the gas-phase abstraction Ga(CH3)3 + NH2 → Ga(CH2)(CH3)2 + NH3 by ωB97X-D3(BJ) -> q_Ga (Hirshfeld, product 1) 0.49 e, interatomic distance R(N-H) of the newly created bond in the second product 1.01 Å, Mayer bond index for the N-H bond formed in the second product 1.00, Hirshfeld charge of the nitrogen atom in the second product -0.33 e
the gas-phase abstraction Ga(C2H5)3 + O → Ga(CH3CH)(C2H5)2 + OH by ωB97X-D3(BJ) -> q_Ga (Hirshfeld, product 1) 0.46 e, interatomic distance R(O-H) of the newly created bond in the second product 0.98 Å, Mayer bond index for the O-H bond formed in the second product 0.99, Hirshfeld charge of the oxygen atom in the second product -0.17 e